We ran transition-state theory on rev-vdW-DF2//r2SCAN+rVV10 on the reaction O-Si(nPr)Cl2* + H2O → O-Si(nPr)Cl(OH)* + HCl (co-reactant's ligand exchange; following O-H* + Si(nPr)Cl3 → O-Si(nPr)Cl2* + HCl; the grafted Si is bonded to one O of the surface) on α-cristobalite SiO2(101) terminated by 4.9 non-geminal single silanol groups per nm² (1.63 nm² simulation cell) (remark: r2SCAN+rVV10 missed its lab check on barriers) and found that its log10(rate/s⁻¹) per free site from the gas at 1 Torr, 100 °C is -1.3, its log10(rate/s⁻¹) per free site from the gas at 1 Torr, 200 °C is -0.7, its log10(rate/s⁻¹) per free site from the gas at 1 Torr, 300 °C is -0.3, its log10(rate/s⁻¹) per free site from the gas at 1 Torr, 400 °C is 0.0, its base-10 logarithm of the rate constant (s⁻¹) at 100 °C, with the adsorbed state as the initial state is 2.9 and its base-10 logarithm of the rate constant (s⁻¹) at 200 °C, with the adsorbed state as the initial state is 4.8.
We ran transition-state theory on rev-vdW-DF2//r2SCAN+rVV10 on the reaction PH3(g) → PH2* + H* (dissociative adsorption) at the two atoms of one dimer (bare Si and bare Si) on clean Si(001)-2×1 (2.36 nm² cell) (remark: r2SCAN+rVV10 missed its lab check on barriers) and found that its log10(rate/s⁻¹) per free site from the gas at 1 Torr, 600 °C is 4.6, its log10(rate/s⁻¹) per free site from the gas at 1 Torr, 800 °C is 4.3, its log10(rate/s⁻¹) per free site from the gas at 1 Torr, 1000 °C is 4.0, its base-10 logarithm of the rate constant (s⁻¹) at 400 °C, with the adsorbed state as the initial state is 7.9, its base-10 logarithm of the rate constant (s⁻¹) at 600 °C, with the adsorbed state as the initial state is 9.0 and its base-10 logarithm of the rate constant (s⁻¹) at 800 °C, with the adsorbed state as the initial state is 9.6.